Simulation summary

crystal, symmetry, case, functional, remark, result
monoclinic ZrO2, -, "N–C defect pair (N_O–C_O), q = 0, S = 1/2, 4-fold and 3-fold coordinated O sites with mean Zr–O distances of 2.21 and 2.09 Å, approximate C1 symmetry", PBEsol on HSE06 geometries, this charge is never the stable one, total net spin on carbon atoms 0.33 electrons; total net spin on nitrogen atoms 0.32 electrons; total net spin on oxygen atoms 0.14 electrons; total net spin on zirconium atoms 0.21 electrons
4H-SiC, P6_3mc, "vanadium incorporated on the Si sublattice next to Sc incorporated on the Si sublattice, polytype: 4H, charge: -1, electron spin: 1/2, sites: quasi-cubic Si + quasi-cubic Si, symmetry: ~C1", DD-PBE0 on HSE06 geometries, -, total net spin on carbon atoms -0.05 electrons; total net spin on scandium atoms -0.01 electrons; total net spin on silicon atoms 0.07 electrons; total net spin on vanadium atoms 0.98 electrons
alpha-quartz SiO2, P3_221, "S–C defect pair (S_O–C_Si), q = -1, S = 1/2, approximately C1 symmetry", HSE06, "a lower, rearranged state exists", total net spin on carbon atoms 0.65 electrons; total net spin on oxygen atoms 0.31 electrons; total net spin on sulfur atoms 0.00 electrons; total net spin on silicon atoms 0.03 electrons
monoclinic HfO2, -, "S–C defect pair (S_O–C_O), q = -1, S = 1/2, 4-fold and 3-fold coordinated O sites with mean Hf–O distances of 2.20 and 2.08 Å, approximate C1 symmetry", PBEsol on HSE06 geometries, this charge is never the stable one, total net spin on carbon atoms 0.45 electrons; total net spin on hafnium atoms 0.20 electrons; total net spin on oxygen atoms 0.12 electrons; total net spin on sulfur atoms 0.23 electrons
cubic diamond (C), -, "vacancy–Si defect pair (V_C–Si_C), defect charge +1, spin quantum number 1/2, local symmetry approx. C2h", HSE06, -, total net spin on carbon atoms 0.99 electrons; total net spin on silicon atoms 0.01 electrons
beta-Ga2O3, C2/m, "Mg–C defect pair (Mg_Ga–C_O), charge: 0 e, spin: 1/2, sites: O (CN = 3, mean d(O–Ga) = 1.91 Å) and Ga (CN = 6, mean d(Ga–O) = 2.00 Å), approx. symmetry: C1", HSE06, -, total net spin on carbon atoms 0.71 electrons; total net spin on gallium atoms 0.04 electrons; total net spin on magnesium atoms 0.03 electrons; total net spin on oxygen atoms 0.22 electrons
beta-Si3N4, -, "Ti–C defect pair (Ti_Si–C_Si), q = +1, S = 1/2, approximately C1 symmetry", DD-PBE0 on HSE06 geometries, -, total net spin on carbon atoms 0.00 electrons; total net spin on nitrogen atoms 0.98 electrons; total net spin on silicon atoms 0.02 electrons; total net spin on titanium atoms 0.00 electrons